1. InHoSrBr6 (P-31c, No. 163): r2SCAN+rVV10 effective mass of holes in the a–b plane 0.77 m₀, c-axis hole effective mass 0.76 m₀
2. KAsH (C2/m, No. 12): r2SCAN effective hole mass parallel to b 0.27 m₀, mh* at 20° from [10−1] 0.90 m₀, mh* at 27° from [101] 0.95 m₀
3. BaV2O5 (Pmmn): r2SCAN+U effective mass of holes in the a direction 3.2 m₀, c-axis hole effective mass 30 m₀
4. Cr2CuBaO8 (P-1, No. 2): r2SCAN hole mass 11° off the (010) normal 1.8 m₀, m* of holes at 9° from the a-axis 9.3 m₀